Calculated properties

compound; functional; remark; lowest-barrier direction's hop activation energy [eV]
lone Mo adatom on the Co-alloyed Ru(0001) surface, with Co in 25% of top-layer sites; r2SCAN+rVV10; "not checked against measurements; the added element's arrangement is assumed"; 0.689
a single Ru adatom on one layer of pseudomorphic Co on Cu(111); r2SCAN+rVV10; "not checked against measurements; the search for paths was incomplete; the added element's arrangement is assumed"; 0.045